DFT results

Formula, Case, Method, Remark, Result
amorphous InGaZnO4, "Zn atom (neighbours O at 1.89, 2.06, 2.07, 2.07 and 2.31 Å; nearest metal In at 2.98 Å; 3.09 Å from the defect) at interstitial H (charge +1; as a hydroxyl; nearest metals Zn at 2.3 Å, In at 2.5 Å, Zn at 2.6 Å, Ga at 2.6 Å and Zn at 2.8 Å)", r2SCAN ΔSCF, "not checked against measurements; a learned potential made the glass; without the cell's charged background, about 0.2 eV higher per unit of positive charge", core-level Zn 2p binding-energy shift (relative to its element's mean in the defect-free film) 0.41 eV
amorphous In-Zn-O with In:Zn = 1:3, "Zn atom (neighbours O at 1.84, 1.89 and 1.97 Å; nearest metal Zn at 2.80 Å; 2.35 Å from the defect) at an O vacancy (charge +2; the missing O was bonded to 2 In and 1 Zn; nearest metals In at 2.3 Å, Zn at 2.3 Å, In at 2.7 Å, Zn at 2.8 Å and Zn at 2.9 Å)", LAK ΔSCF on r2SCAN geometries, "not checked against measurements; a learned potential made the glass; without the cell's charged background, about 0.2 eV higher per unit of positive charge", core-level Zn 2p binding-energy shift (relative to its element's mean in the defect-free film) 0.62 eV
amorphous In-Ga-Zn-O (In:Ga:Zn = 1:2:1), "Zn atom (neighbours O at 1.93, 1.95, 1.97 and 2.05 Å; nearest metal Ga at 2.99 Å), pristine structure from quench run 3", LAK ΔSCF on r2SCAN geometries, not checked against measurements; a learned potential made the glass, core-level Zn 2p binding-energy shift (relative to its element's mean in the defect-free film) 0.00 eV
amorphous In-Ga-Zn-O (In:Ga:Zn = 1:1:4), "Zn atom (neighbours O at 1.87, 1.88, 2.07 and 2.21 Å; nearest metal Zn at 2.88 Å; 2.3 Å from the defect) at an O vacancy (charge +2; the missing O was bonded to 1 Ga and 3 Zn; nearest metals Zn at 1.8 Å, Zn at 2.3 Å, Zn at 2.3 Å, Ga at 2.3 Å and Ga at 3.2 Å)", LAK ΔSCF on r2SCAN geometries, "not checked against measurements; a learned potential made the glass; includes a lasting rearrangement of the glass; without the cell's charged background, about 0.2 eV higher per unit of positive charge", core-level Zn 2p binding-energy shift (relative to its element's mean in the defect-free film) -0.14 eV
amorphous In-Zn-O with In:Zn = 1:1, "Zn atom (neighbours O at 1.93, 1.97 and 2.20 Å; H at 1.59 Å; nearest metal Zn at 2.78 Å; 1.59 Å from the defect) at an O vacancy holding one H (charge -1; as H on metal; the missing O was bonded to 2 In and 1 Zn; nearest metals In at 1.6 Å, In at 1.8 Å, Zn at 2.3 Å, In at 3.2 Å and In at 3.3 Å)", r2SCAN ΔSCF, "not checked against measurements; a learned potential made the glass; the structure isn't a minimum in HSE06; it may ionize in a larger cell; metals trap two of the electrons, and in HSE06 such forms are almost never as stable as charge +1; without the cell's charged background, about 0.2 eV higher per unit of positive charge", core-level Zn 2p binding-energy shift (relative to its element's mean in the defect-free film) 0.35 eV
amorphous In-Ga-Zn-O (In:Ga:Zn = 2:1:1), "Zn atom (neighbours O at 1.93, 1.94, 1.95 and 1.99 Å; nearest metal Zn at 2.73 Å), pristine structure from quench run 1", LAK ΔSCF on r2SCAN geometries, not checked against measurements; a learned potential made the glass, core-level Zn 2p binding-energy shift (relative to its element's mean in the defect-free film) -0.37 eV
amorphous Ga-Zn-O with Ga:Zn = 1:5, "Zn atom (with a share of the trapped electrons; neighbours O at 1.99, 1.99 and 2.04 Å; nearest metal Ga at 2.41 Å; 4.89 Å from the defect) at an O vacancy holding one H (charge -1; as H on metal; the missing O was bonded to 1 Ga and 2 Zn; nearest metals Zn at 1.8 Å, Zn at 2.1 Å, Zn at 2.7 Å, Zn at 2.7 Å and Ga at 2.9 Å)", r2SCAN ΔSCF, "not checked against measurements; a learned potential made the glass; metals trap two of the electrons, and in HSE06 such forms are almost never as stable as charge +1; without the cell's charged background, about 0.2 eV higher per unit of positive charge", core-level Zn 2p binding-energy shift (relative to its element's mean in the defect-free film) 0.04 eV
a-Al2O3/a-InGaZn4O7 stack, Zn atom (bonded to 1 H at 1.80 Å and 3 O at 1.90 to 2.15 Å; bonded to the added H; 0.1 Å into the amorphous InGaZn4O7 from the interface) at an O vacancy with added 2 H (charge +2; 0.1 Å into the amorphous Al2O3 from the interface) in a stack, r2SCAN ΔSCF on HSE06 geometries, atoms' shifts narrowly missed their lab check; one small model of the interface; includes a wider rearrangement of the stack; atoms move off their sites, core-level Zn 2p binding-energy shift (relative to the same atom without the defect) 0.72 eV